Computed values

| crystal | space group | system | theory | result |
|---|---|---|---|---|
| ZnAlON | Pmc21 | - | r2SCAN+rVV10 | heat of formation -1.7 eV per atom |
| CrCoGa2(111) slab | Fm-3m | - | r²SCAN | work function 4.1 eV |
| HgGeSe | P21/m | - | r2SCAN+rVV10 | cell volume per atom 24 A^3/atom |
| Ho2Nb3Si4 | Pnma | - | r²SCAN | shear modulus 103 GPa; Young's modulus 251 GPa |
| Zn2SnGeP4 | I-4 | - | r2SCAN+rVV10 | elongation ratio of the Wulff shape 1.058; ECS flatness 1; surface area fraction of the dominant form on the equilibrium crystal shape 24 %; mean surface energy of the equilibrium morphology 1.04 J/m^2; formation energy ΔEf for a 5 nm crystallite -0.097 eV per atom; Wadell sphericity of the Wulff polyhedron 0.97 |
| Ti4NiBi2(110) slab | I4/mcm | - | RPBE | ΔE_ads of undissociated H2O at the RPBE level -0.32 eV |
| Cu3Be | P4/mmm | - | r²SCAN | shear modulus 62 GPa; Young's modulus 165 GPa |
| Li4Cu3Mn3Sn2O16 | Cm | - | r2SCAN+U | bulk modulus B 153 GPa |
| AgMg2InS4 | Pmn21 | - | HSE | calculated minimum direct band gap 2.90 eV |
| Ca2Nb2O7 | P21 | Mo on Nb's site | r2SCAN, against HSE06's band edges | donor ionization energy 1.00 eV; energy of the defect's acceptor level (E_VBM = 0) 4.13 eV; depth of the deepest CTL from the closest band edge 1.00 eV; photon energy ħω_max at the maximum of the defect emission band 2.71 eV; classical capture barrier 2.05 eV |
| V2Te2O9 | Fdd2 | Te-site Pb (Pb_Te) | r2SCAN, against HSE06's band edges | energy of the defect's acceptor level (E_VBM = 0) 1.43 eV; depth of the deepest CTL from the closest band edge 1.43 eV |
| Sc2VIr5B2 | P4/mbm | - | r²SCAN | shear modulus 121 GPa; Young's modulus 313 GPa |